DFT results

When Zr3NbMoWN6 in Cm is calculated with LAK (remark: doubtful: it includes the strain energy of another functional's geometry), the energy of mixing from Zr3NbMo2N6 and Zr3NbW2N6 in the Cm structure is 13.25 meV/atom.